DFT-PBEsol predicts that ordered Sn1.5Ge1.5Pb (R3m, no. 160) has a density of states within about 0.2 eV of the Fermi level of 0.135 states/eV per atom.
OFR2 predicts that Zr2Ti2GeSi (P4mm) has a density of states within about 0.2 eV of the Fermi level of 0.854 states/eV per atom.
BLYP gives Ti3Mn2Pd intermetallic (P4/mmm, no. 123) a density of states within about 0.2 eV of the Fermi level of 0.464 states/eV per atom.
optB88-vdW predicts that the hafnium oxide Hf2O (P-3m1, no. 164) has a density of states within about 0.2 eV of the Fermi level of 0.232 states/eV per atom, a mean Fermi velocity of 6.518 10⁵ m/s, a Drude plasma energy (mean over directions) of 4.218 eV, a Drude plasma energy (in the basal plane) of 3.569 eV, a Drude plasma energy (along c) of 5.282 eV and a resistivity times mean free path, ρλ (mean over directions) of 18.98 10⁻¹⁶ Ω m².
HSEsol gives the zirconium tungsten nitride ZrWN (P31m, no. 157) (on the lattice of TiWN) a density of states within about 0.2 eV of the Fermi level of 0.224 states/eV per atom.
DFT-HSE06 gives Zr3SSeTe4 (P3m1, no. 156) a density of states within about 0.2 eV of the Fermi level of 0.114 states/eV per atom.
DFT-HSE06 gives NiAuSn2 (P-3m1) a density of states within about 0.2 eV of the Fermi level of 0.356 states/eV per atom and a mean Fermi velocity of 9.410 10⁵ m/s.
optB88-vdW predicts that the copper aluminum tin oxide CuAlSn2O6 (R3, no. 146) (at 8 GPa) has a density of states within about 0.2 eV of the Fermi level of 0.664 states/eV per atom.
r²SCAN+rVV10+SOC predicts that Hf2Ga intermetallic (I4/mcm, no. 140) has a density of states within about 0.2 eV of the Fermi level of 0.865 states/eV per atom.
DFT-r2SCAN predicts that CuGeSbTe (R3m) (+1.2% shear strain between [0001] and [11-20]) has a density of states within about 0.2 eV of the Fermi level of 0.178 states/eV per atom, a mean Fermi velocity of 4.984 10⁵ m/s, an energy relative to the unstrained cell of 0.301 meV/atom and a shear stress of 0.293 GPa.
rVV10 gives NbSnSeTe3 (P3m1, no. 156) (remark: doubtful: two programs disagree under rVV10) a density of states within about 0.2 eV of the Fermi level of 0.900 states/eV per atom.
DFT-HSE06 gives Au2AgIn intermetallic (P4/mmm, no. 123) a density of states within about 0.2 eV of the Fermi level of 0.287 states/eV per atom and a mean Fermi velocity of 13.01 10⁵ m/s.
MS-PBEl predicts that the scandium sulfide Sc2S (P-3m1, no. 164) (on the lattice of Sc2Se) has a density of states within about 0.2 eV of the Fermi level of 1.148 states/eV per atom and a mean Fermi velocity of 2.370 10⁵ m/s.
r²SCAN+rVV10 gives Mo2GaC MAX phase (+2% biaxial strain in the (0001) plane, other dimensions held) a density of states within about 0.2 eV of the Fermi level of 0.561 states/eV per atom, an energy relative to the unstrained cell of 13.13 meV/atom and a mean in-plane stress, positive in tension of 7.728 GPa.
WC gives the tantalum zinc germanide TaZnGe2 (P4/mmm, no. 123) a density of states within about 0.2 eV of the Fermi level of 0.443 states/eV per atom and a mean Fermi velocity of 7.620 10⁵ m/s.
HSEsol gives the magnesium yttrium scandium oxide MgYSc2O (P4/mmm, no. 123) a density of states within about 0.2 eV of the Fermi level of 0.464 states/eV per atom.